Computed values

Compound	Space group	System	Functional	Result
AlB3P2Sb2	Cmm2, No. 35	at 3 GPa	DFT (PBEsol)	average DOS within approximately ±0.2 eV of the Fermi level 0.061 states/eV per atom
Au2MgZn	P4/mmm, No. 123	-	DFT (PBEsol)	average DOS within approximately ±0.2 eV of the Fermi level 0.239 states/eV per atom; Hill shear modulus 28.30 GPa; E_Hill 78.32 GPa; elastic stiffness constant C11 127.7 GPa; elastic stiffness constant C12 106.4 GPa; elastic stiffness constant C13 107.3 GPa
CaCdCu	P4/nmm	-	MACE-MPA-0 (machine-learned potential)	Hill shear modulus 16.81 GPa; E_Hill 44.13 GPa; elastic stiffness constant C11 52.47 GPa; elastic stiffness constant C12 30.13 GPa; elastic stiffness constant C13 33.37 GPa; elastic stiffness constant C33 55.57 GPa
vanadium(III) fluoride (VF3)	Pm-3m, No. 221	-	SevenNet-l3i5 (machine-learned potential)	minimum optical phonon frequency ω_min at the Γ point (imaginary modes negative) 155.9 cm^-1